Formula; Space group; Functional; Volume [A^3/atom]
Cu₃K₃Se₈Ta₂; C2/c, monoclinic; r²SCAN+rVV10; 27
Cr₂HfS₄; C2/m, monoclinic; r²SCAN; 18
C14H14O3; P21; r²SCAN+rVV10; 9
C₁₇H₁₃BrN₄O₂; P-1, triclinic; r²SCAN+rVV10; 10
ThCo2Ge2; I4/mmm; r²SCAN; 17
AmCrO₄; I4₁/amd, tetragonal; r²SCAN+U; 14
BaFeLaO₆Ti; F-43m, cubic; r²SCAN+U; 12
Ca₈InSn₂; C2/m, monoclinic; r²SCAN; 33
C₁₀H₁₃Cl₂NO₄; P-1, triclinic; r²SCAN+rVV10; 10
F₁₁Hf₂Sn; Ibam, orthorhombic; r²SCAN; 14
Cl₆FrIr; R-3m, rhombohedral; r²SCAN+rVV10; 29
Al₃B₈Ga₃O₂₄Y₂; P1, triclinic; r²SCAN; 9
Al₂La₅Sb; I4/mcm, tetragonal; r²SCAN; 32
PdSbF6; Fm-3m; r²SCAN; 19
Ba2Pd; R3m; r²SCAN+rVV10; 45
Cs2MgU2Se6; C2/m; r²SCAN+rVV10; 34
Y2CoC4; Ibam; r²SCAN; 13
C₂La₂Mo; Pnma, orthorhombic; r²SCAN; 20
BaPd₃Si₂; P6/mmm, hexagonal; r²SCAN; 19
Cs2RbAu3Bi2; R-3m; r²SCAN+rVV10; 36
NTa₈; P4₂/mnm, tetragonal; r²SCAN; 17
ScHf2Rh2; Cmcm; r²SCAN; 18
IOV; Pmmn, orthorhombic; r²SCAN+U+rVV10; 21
LaPd6Al; P4/mmm; r²SCAN; 17